{"formula": "BaZn2O3", "sg": "#63", "xc": "DFT (r2SCAN)", "magnetic moment [μB per atom]": 0.00}
{"formula": "Ag24FeSb7O32", "sg": "P1", "xc": "DFT (r2SCAN)", "density [g/cm³]": 7.58, "energy above competing phases [meV/atom]": 9, "cohesive energy [eV/atom]": 3.60}
{"formula": "Ba2Be2P3", "sg": "#12", "xc": "r²SCAN+rVV10", "elongation of the equilibrium shape": 1.12, "flatness of the equilibrium shape": 1.261, "share of the equilibrium shape on its main form of face [%]": 36, "mean surface energy of the equilibrium shape [J/m²]": 0.63, "formation energy of a 5 nm particle [eV per atom]": -0.771, "sphericity of the equilibrium shape": 0.91}
{"formula": "Ta3GaSi", "sg": "#65", "xc": "DFT (r2SCAN)", "adsorption energy of H by r2SCAN [eV]": -1.21, "adsorption energy of H less that of OH by r2SCAN [eV]": 0.84}
{"formula": "KUBr6", "sg": "#148", "xc": "r²SCAN+rVV10", "shear modulus [GPa]": 4, "Young's modulus [GPa]": 12}
{"formula": "RuNbO4", "sg": "#109", "xc": "DFT (r2SCAN)", "magnetic moment [μB per atom]": 0.17}
{"formula": "Co2Al3", "sg": "#164", "xc": "DFT (r2SCAN)", "bulk modulus [GPa]": 126}
{"formula": "Mg2HgCdSe4", "sg": "I-42m", "xc": "G0W0@r²SCAN", "theoretical band gap by G0W0 [eV]": 2.38}